Simulation summary

## C26H32Cl2MnN4O2 in P-1
r2SCAN+rVV10 results
magnetization M: 0.07 μB per atom

## Cu2CsIBrCl in #11
r2SCAN+rVV10 results
elastic constant C11: 26.6 GPa
elastic constant C12: 16.4 GPa
elastic constant C13: 13.3 GPa
elastic constant C22: 31.0 GPa
elastic constant C23: 18.0 GPa
elastic constant C33: 24.9 GPa

## Ta3ZrC4 in #139
r2SCAN results
lightness (L*): 70
CIE 1976 a* coordinate: 14
CIE b*: 21
CIELAB chroma: 25

## Cu2KRb3P2 in #6
HSE06 results
computed E_g (direct): 1.86 eV
computed fundamental gap including spin–orbit effects: 1.85 eV